Computed values

compound, space group, case, method, remark, result, experiment
Rh4Cu5, I4/mmm, "Ni-on-Cu substitution (Ni(Cu)) (next to 4 Cu and 8 Rh), on 1 of 15 sublattice sites", DFT-r2SCAN, -, substitution energy 0.1 eV, -
Ta2SnO6, C2/m, "(110) facet, film thickness 7.1 Å", r²SCAN+rVV10, -, ionization potential 6.0 eV, -
CuAg3Cd2Si2Te8, C2, -, HSEsol, doubtful: it includes the strain energy of another functional's geometry, mixing energy relative to Cu2CdSiTe4 and Ag2CdSiTe4 in the I-42m structure 3.090 meV atom⁻¹, -
PdAu4Al, Amm2, "Pt-on-Pd substitution (Pt(Pd)), on 1 of 6 sublattice sites", DFT-r2SCAN, -, DOS near E_F (about ±0.4 eV) 0.317 states/eV per atom, -
HfZrTi2Se8, -, "Br substituting for Se (next to 2 Ti and 1 Zr) in a sheet, 1 in 32", DFT-HSE06, "doubtful: a missing or small moment may come from starting with too little spin, or none", work function 5.1 eV, -
Ca4Sb2S, I-42d, -, DFT-r2SCAN, -, cell parameter a 9.144 Å; c-axis length 9.475 Å, -
NiCu2Al, R3m, "(11-20) facet, film thickness 6.5 Å", DFT-r2SCAN, -, surface energy σ 1.7 J m⁻², -
Mg3Ni8Sn, Cm, "neutral Ni vacancy (V(Ni)) (site 3 of 4), 36-atom supercell, elemental reference states", DFT-r2SCAN, -, defect formation energy 1.2 eV, -
Zn2SiO4, I-42d, -, DFT-HSE06, -, theoretical largest spacing between adjacent energy levels near the Fermi level 4.736 eV; theoretical gap between the highest occupied and lowest unoccupied levels 4.736 eV, "Zn2SiO4 (willemite, R-3): band gap 5.4 eV"
Cu2GeO3, Cc, "(010) surface, 5.3 Å film", DFT-r2SCAN, -, surface energy σ 0.8 J m⁻², -
Hf3Ti7Ga3Sb3, P-62m, "neutral Sb vacancy, 32-atom cell, from the pure elements", DFT-HSE06, doubtful: it includes the strain energy of another functional's geometry, defect formation energy 4.3 eV, -
Ba3Ca4, I4/mmm, "(001) facet, film thickness 15.5 Å", DFT-r2SCAN, -, surface energy σ 0.3 J m⁻², -
NbPtAu, Cmcm, "(001) facet, film thickness 9.2 Å", SevenNet-l3i5 (machine-learned potential), -, surface energy σ 1.3 J m⁻², -
marrite (AgPbAsS3), -, "(001) facet, film thickness 10.9 Å", WC, -, ionization potential 5.3 eV, -
MgCoZn11, P-1, "neutral Zn vacancy (V(Zn)) (next to 1 Co, 1 Mg and 12 Zn), 26-atom host supercell", DFT-r2SCAN, -, largest displacement magnitude among host-lattice atoms 2.166 Å, -
NaSrLaF6, P3, "neutral H in an interstitial position (H(i)), 27-atom supercell, elemental reference states", PBEsol+D3(BJ), doubtful: it includes the strain energy of another functional's geometry, defect formation energy 2.4 eV, -
LaCo2Zn5, -, "(010) film, about 7 Å thick (on the ordered crystal's own axes), with Ga for the outermost Zn", DFT-HSE06, -, work function 4.0 eV, -
G-phase Ti6Ni7Al16, -, "Si-on-Al substitution (Si(Al)) (12-fold site), on 1 of 16 sublattice sites", DFT-HSE06, -, DOS near E_F (about ±0.4 eV) 0.251 states/eV per atom, -
Lu2TlF7, Cmmm, -, r²SCAN+SOC, doubtful, directional harmonic mean hole mass ⟨1/m_h*⟩⁻¹ 9.218 m_0, -
Ti2IrRhNi2Al2, P-4m2, "Nb-on-Ti substitution (Nb(Ti)), on 1 of 8 sublattice sites", r²SCAN+SOC, -, DOS near E_F (about ±0.4 eV) 0.776 states/eV per atom, -
W2MoCo3, Pmm2, "neutral Co vacancy (V(Co)) (next to 6 Co, 1 Mo and 5 W), 36-atom host supercell", DFT-PBEsol, -, DOS near E_F (about ±0.4 eV) 1.158 states/eV per atom, -
HfNbTi2O8, C222, "neutral O vacancy (V(O)) (next to 1 Hf, 1 Nb and 1 Ti), 36-atom supercell, elemental reference states", DFT-r2SCAN, -, defect formation energy 5.9 eV, -
Ba3NiO4, R-3c, "Cl-on-O substitution (Cl(O)) (next to 6 Ba), on 1 of 16 sublattice sites", DFT-r2SCAN, -, M_tot per cell 7 μB, -
La4Al3GaO12, P-1, -, DFT-r2SCAN, doubtful, directional harmonic mean hole mass ⟨1/m_h*⟩⁻¹ 1.552 m_0, -